When a nickel interstitial defect in monoclinic zirconium oxide (charge state +2, free-carrier scattering neglected, defect concentration 1 × 10²⁰ cm⁻³, directionally averaged) is calculated with PBEsol (partly with r2SCAN force constants) + T-matrix and Boltzmann transport (remark: the same calculation in r2SCAN missed its lab check on dopants that give free carriers; the defect's scattering is probably a little low; the host's anharmonic force constants fit less well than usual), the lattice thermal conductivity suppression (1 − κL/κL,0) at room temperature is 12 % and the defect-induced thermal resistivity at room temperature is 13 m K/kW.

We ran DD-PBE0 on HSE06 geometries on a ruthenium atom occupying an aluminum lattice site in α-aluminium oxide (charge +1, spin 1, about C1 symmetry, nucleus: Al with 6 O at 1.83 to 2.00 Å, 2.85 Å from the atom with the most spin) (remark: the isotropic part lacks core polarization) and found that its ²⁷Al isotropic hyperfine coupling constant is 4.24 MHz and its ²⁷Al anisotropic hyperfine constant b (A∥ = a + 2b) is 0.92 MHz.

We ran rev-vdW-DF2 on the band of the symmetric Ru-N stretch of N bonded to two C and two Ru (mixed with the motion of the slab's own bonds; skeletal bend at N bonded to two C and two Ru; one mode per cell) at the reacting site after the step Ti(NMe2)4 → Ti(NMe2)3* + NMe2* on Ru(0001) with 0.25 ML of O in hcp hollows, (2×2) (slab model with a cell area of 1.0 nm²) (remark: such values missed their lab check in r2SCAN+rVV10; the product may have lower forms) and found that its harmonic normal-mode frequency is 318 cm⁻¹.

We ran r2SCAN ΔSCF on r2SCAN+rVV10 geometries on a C atom (bonded to H, N and C; one of 2 alike) of intact adsorbed pyridine on clean (101) face of TiO2 in the anatase structure (adsorbate coverage of 0.86 per nm²) (remark: not checked against measurements) and found that its C 1s CLBE shift referenced to the C bonded to H, N and C in the free pyridine molecule is 0.02 eV, its initial-state part of the C 1s shift (relative to C bonded to H, N and C in gaseous pyridine) is 1.32 eV and its final-state (screening) part of the C 1s shift (relative to C bonded to H, N and C in gaseous pyridine) is -1.30 eV.

We ran HSE06 ΔSCF on r2SCAN+rVV10 geometries on a surface O atom (bonded to Si, and to C of the adsorbate; 1.7 Å below the adsorbate-free surface's top heavy atom) beside reacted CF2 (inserted into a surface Si-O bond) on amorphous SiO2 with 4.1 F atoms/nm² (adsorbate coverage of 0.69 per nm²) (remark: its lab check passed, but had no case like this; one small patch, and a learned potential made the glass; the surface is metastable, as it has a lower form; other products may be lower) and found that its O 1s core ionization energy (relative to the vacuum level of the surface with no adsorbate, calibrated using one experimental peak) is 539.34 eV and its O 1s core-level shift with respect to the substrate line is 0.54 eV.

When the reaction Ir(EtCp)(cod)* → Ir(cyclo[CCH2CH2CHCHCH2CH2CH])(EtCp)* + H* on Ir(100) (cod: 1,5-cyclooctadiene) is calculated with harmonic transition-state theory on RPBE//rev-vdW-DF2 (remark: an adsorbate's ring lies on the surface, and has nearly left its metal), the log10 of the reverse rate constant in s⁻¹ at 300 °C, per site at unit coverages is -9.2.

When a surface O atom (bonded to 5 La; 3.3 Å below the adsorbate-free surface's top heavy atom) beside reacted Cl2 (split into 2 × Cl (on La)) on hydroxyl-covered hexagonal La2O3(0001) bearing 10.0 OH groups per square nanometer (adsorbate coverage of 0.83 per nm²) is calculated with r2SCAN ΔSCF on r2SCAN+rVV10 geometries (remark: its lab check passed, but had no case like this; one of several forms of this termination; the surface is metastable, as it has a lower form; the substrate's O line converged slowly; other products may be lower; a little less sure, as it converged slowly), the O 1s core-level shift with respect to the substrate line is -0.31 eV and the relaxation contribution to the O 1s chemical shift with respect to the substrate peak is -0.04 eV.

When a cadmium atom occupying a strontium lattice site in Aurivillius-phase strontium bismuth tantalum oxide [Cmc21, no. 36] (Δμi = 0 for all elements, relative to the elemental phases) is calculated with r2SCAN with HSE06 band edges (remark: not checked against measurements), the defect formation energy with EF halfway between the VBM and CBM is 4.97 eV and the defect charge state q (EF at midgap) is 0.00 e.